formula & symmetry & case & method & remark & result & observed \\
\hline
BaSi$_7$P$_{10}$ & P1, no. 1 & - & DFT-r2SCAN & signs depend on the cell's orientation & second-order non-linear optical coefficient d11 -78.8 pm/V; second-order non-linear optical coefficient d23 -78.6 pm/V; second-order non-linear optical coefficient d31 56.0 pm/V; second-order non-linear optical coefficient d32 44.3 pm/V; second-order non-linear optical coefficient d12 43.1 pm/V; second-order non-linear optical coefficient d33 -39.0 pm/V & - \\
Li$_2$FeBr$_4$ & Cmmm, no. 65 & - & r2SCAN+U & - & distance to the convex hull 2 meV/atom; density 3.94 g/cm3 & - \\
Ag$_6$GeO$_4$(SO$_4$) & I4$_1$/amd, no. 141 & - & DFT-r2SCAN & - & mean onsite force constant of the silver atoms 90 N/m; mean onsite force constant of the germanium atoms 528 N/m; mean onsite force constant of the sulfur atoms 1112 N/m; mean onsite force constant of the oxygen atoms 273 N/m & - \\
RbAlF$_4$ (rubidium tetrafluoroaluminate) & P4/mbm, no. 127 & - & DFT-r2SCAN & - & Fröhlich coupling constant α for electrons 4.50; E$_b$ (electron polaron) 208 meV; electron polaron mass 1.5 m0; effective LO phonon energy ħω_LO 43 meV & - \\
rhombohedral germanium telluride & - & - & r2SCAN and r2SCAN+rVV10 & - & ε$_∞$ 37.4; ionic dielectric constant 45.1; refractive index 6.12; birefringence 0.811; reflectivity below the band gap 0.517; electronic dipole polarizability 12.0 Å³ per formula unit & electronic permittivity 35 (2e+20 carriers per cm³), refractive index 6 (distorted rock-salt, electronic part, low-frequency (long-wavelength) limit) \\
HgCd$_2$Se$_2$S & Cmc2$_1$, no. 36 & - & r2SCAN+rVV10 & - & P$_{sp}$ 50.2 μC cm⁻²; switching energy barrier ΔE (upper limit) 88.3 meV/atom; polar double-well depth (upper bound) 88.3 meV/atom; ideal polarisation reversal field (upper limit) 20.1 MV/cm; total-energy difference E(nonpolar reference) − E(polar) 88.3 meV/atom & - \\
6H-BaTcO3 & P63/mmc & at 300 K & DFT-r2SCAN & - & phonon frequency below which 50% of the heat is carried for a grain size of 100 nm 71 cm^-1; phonon frequency below which 90% of the heat is carried for a grain size of 100 nm 225 cm^-1 & - \\
kesterite silver zinc tin sulfide & - & - & DFT-r2SCAN & - & vibrational free energy F$_{vib}$ at T = 50 K 32 meV/atom; vibrational free energy F$_{vib}$ at T = 100 K 26 meV/atom; vibrational free energy F$_{vib}$ at T = 200 K 3 meV/atom; vibrational free energy F$_{vib}$ at T = 298 K -30 meV/atom; vibrational free energy F$_{vib}$ at T = 600 K -173 meV/atom; vibrational free energy F$_{vib}$ at T = 1000 K -422 meV/atom & - \\
Na$_2$AuBi & Cmcm, no. 63 & - & r2SCAN and r2SCAN+rVV10 & - & highest infrared-active longitudinal optical mode frequency 189 cm^-1 & - \\
AlPS4 & I222 & - & DFT-r2SCAN & - & refractive index for light polarized along the a axis 2.181; refractive index for polarisation parallel to the b-axis 1.866; refractive index n$_c$ (E ∥ c) 1.940 & - \\
Ga5As2PS3 & Pmm2 & - & DFT-r2SCAN & - & highest electromechanical coupling k² in the thickness-shear mode 1.6 %; maximum clamped-film piezoelectric constant e$_{31}$,f 0.23 C/m2; maximum thin-film energy harvesting figure of merit 0.52 GPa & - \\
Na2Cd(SO4)2·2H2O & P21/c & - & DFT-r2SCAN & - & mean onsite force constant of the sodium atoms 39 N/m; mean onsite force constant of the cadmium atoms 147 N/m; mean onsite force constant of the hydrogen atoms 251 N/m; mean onsite force constant of the sulfur atoms 1223 N/m; mean onsite force constant of the oxygen atoms 391 N/m & - \\
MgGaF$_5$ & P2$_1$2$_1$2$_1$, no. 19 & at 600 kelvin & DFT-r2SCAN & - & Λ$_{median}$ of heat-carrying phonons 10 nm; v$_{median}$ of heat-carrying phonons 2.9 km s⁻¹; median lifetime of heat-carrying phonons 2.7 ps & - \\
3R-zirconium dichloride & - & holes & HSE06 + spin-orbit coupling & - & S (900 K, doping 1e+18 cm⁻³) 683 μV K⁻¹; S (900 K, doping 1e+19 cm⁻³) 492 μV K⁻¹; S (900 K, doping 1e+20 cm⁻³) 295 μV K⁻¹; S (900 K, doping 1e+21 cm⁻³) 111 μV K⁻¹ & - \\
Ag2SeO4 & Fddd & holes & r2SCAN + spin-orbit coupling & The undoped crystal's own electrons and holes change the coefficient by 10 μV/K or more up to 10¹⁸ per cm³ at 600 K and up to 10¹⁹ at 900 K, and the second set's often at heavier doping and lower temperature too. Those values, of which some even have their sign reversed, hang on the gap, and on giving electrons and holes the same relaxation time. r2SCAN usually makes a gap too narrow. HSE06 gives these bands a gap of 2.16 eV & S (600 K, doping 1e+18 cm⁻³) 785 μV K⁻¹; S (600 K, doping 1e+19 cm⁻³) 623 μV K⁻¹; S (600 K, doping 1e+20 cm⁻³) 424 μV K⁻¹; S (600 K, doping 1e+21 cm⁻³) 226 μV K⁻¹ & - \\
ZnS$_2$O$_7$ (zinc disulfate) & P$\bar{1}$, no. 2 & - & DFT-r2SCAN & - & mean onsite force constant of the zinc atoms 135 N/m; mean onsite force constant of the sulfur atoms 1256 N/m; mean onsite force constant of the oxygen atoms 394 N/m & - \\